Computed values

A Ga atom (bonded to 5 O; 3.86 Å from the defect) at an O vacancy holding two H (charge +2; as one H on metal and a hydroxyl; the missing O was bonded to 1 In, 1 Ga and 1 Zn; nearest metals Ga at 1.8 Å, In at 2.4 Å, Zn at 2.5 Å, Zn at 3.0 Å and Ga at 3.6 Å) in amorphous InGaZnO4 was studied in r2SCAN (remark: not checked against measurements; a learned potential made the glass; without the cell's charged background, about 0.2 eV higher per unit of positive charge; with the core hole its sign may differ), where its initial-state Ga 1s core-level shift (CLS) from the mean Ga binding energy in the defect-free film equals 0.49 eV and its defect-induced initial-state shift in the Ga 1s binding energy of the same atom equals 0.02 eV.